{"compound": "Cs2K2BeAs2", "space_group": "R-3m", "method": "PBEsol", "remark": "doubtful", "mean electronic relative permittivity": 5.024, "long-wavelength refractive index (mean over directions)": 2.241}
{"compound": "CoRh2Pt", "space_group": "I-4m2", "system": "on the lattice of RuRh2Pt", "method": "SevenNet-0 (machine-learned potential)", "remark": "without LO-TO splitting", "highest zone-center phonon frequency [cm-1]": 142}
{"compound": "LiLaCoCu", "space_group": "C2", "method": "r²SCAN+rVV10", "density of states within about 0.4 eV of the Fermi level [states/eV per atom]": 0.542}
{"compound": "Pt5IrGe2Si", "space_group": "Amm2", "method": "LDA", "volume [Å³/atom]": 14.9}
{"compound": "Ta5WCN5", "space_group": "P3m1", "method": "r²SCAN+SOC", "volume [Å³/atom]": 10.8}
{"compound": "PbC2Si5", "space_group": "Cm", "method": "PET-MAD-S 1.6 (machine-learned potential)", "remark": "doubtful: it relaxed to a cell whose proportions differ from the given one's by over 8%", "shear modulus (Hill average) [GPa]": 60.19, "Young's modulus (Hill average) [GPa]": 151.6, "Poisson's ratio (Hill average)": 0.259, "longitudinal speed of sound in a polycrystal [km/s]": 6.185, "transverse speed of sound in a polycrystal [km/s]": 3.526, "elastic Debye temperature [K]": 463.7}
{"compound": "TiVGe", "space_group": "P4/nmm", "method": "HSE06", "formation energy [eV/atom]": -0.69}
{"compound": "Ti3Nb3Pt2", "space_group": "Pmm2", "method": "SOGGA", "formation energy [eV/atom]": -0.59}
{"compound": "spinel zinc gallate", "method": "LDA", "calculated band gap [eV]": 2.51}
{"compound": "Ca2PtP", "space_group": "Amm2", "method": "BEEF-vdW", "formation energy [eV/atom]": -0.97}
{"compound": "HfTiB4", "space_group": "Pmmm", "method": "mBEEF", "density of states within about 0.2 eV of the Fermi level [states/eV per atom]": 0.114}
{"compound": "ZnTa2O6", "space_group": "C2/m", "method": "AM05", "remark": "doubtful", "hole mass (harmonic mean over directions) [m_e]": 1.883}